Computed values

Formula, Symmetry, System, Method, Remark, Formation energy [eV per atom], observed
GaAlPSb, P3m1, -, LDA, -, -0.3, -
LiInS2, P3m1, -, PBEsol, -, -0.9, -
BiSbTe₂, P3m1, -, PET-OMat-S+D3(BJ) (machine-learned potential), -, -0.2, -
Ta₂NbWO₈, P1̄, -, PBE, doubtful: it includes the strain energy of another functional's geometry, -2.4, -
TaRuCoNi, F-43m, -, PET-OMat-S (machine-learned potential), -, 0.0, -
VWSSe₃, P3m1, -, PBE+D3(BJ), -, -0.7, -
TaNbN₂, P3m1, -, LDA, -, -1.1, -
Ga₂AlAsSb₂, Imm2, -, PET-OMat-S (machine-learned potential), -, -0.2, -
Mo₆NiSe₈, R3̄, -, PBE, doubtful: it includes the strain energy of another functional's geometry, -0.4, -
SbBiSeTe₂, -, two-dimensional crystal, PBE, -, -0.2, -
WMo₃S₈, Imm2, -, r2SCAN+rVV10, doubtful: it includes the strain energy of another functional's geometry, -1.0, -
Nb₄FeSi, P4/mcc, -, r2SCAN, doubtful: it includes the strain energy of another functional's geometry, -0.2, -
CsAu2Br3, Cmcm, -, PET-OMAD-S (machine-learned potential), -, -0.6, -
SrPbTi2O6, P4/mmm, -, LDA, -, -3.3, -
C15 ZrZn2, Fd-3m, -, PBEsol, doubtful: it includes the strain energy of another functional's geometry, -0.3, formation enthalpy = -0.512 eV/atom (298 K)
ferroelectric NaNO₂, -, -, rSCAN, doubtful: it includes the strain energy of another functional's geometry, -0.9, formation enthalpy = -358.7 kJ/mol (298 K)
CsCa2Nb3O10, P4/mmm, -, PBE, -, -2.8, -
CoPtIr₂Si₄, Pm, -, PET-OMat-S (machine-learned potential), -, -0.6, -
Bi4O3Te3, C2, -, PBE+D3(BJ), -, -0.5, -
Fe₄RhCo₃, P4/mmm, -, r2SCAN, -, -0.2, -
BaSrNiBiO₆, F4̄3m, -, PBE, doubtful: it includes the strain energy of another functional's geometry, -1.6, -
Ti₂TaW₃Al₁₀, P4mm, -, PBE, doubtful: it includes the strain energy of another functional's geometry, -0.2, -
Hf₂WMo₂C₅, R3̄m, -, PET-OMat-S (machine-learned potential), -, -0.3, -
GaAlSb₂, R3m, -, r2SCAN, -, -0.2, -